Calculated properties

[DFT (PBEsol)] trigonal As1 Au1 Cd1 [P3m1]: lowest optical phonon at the zone centre (negative if imaginary) = 97.31 cm⁻¹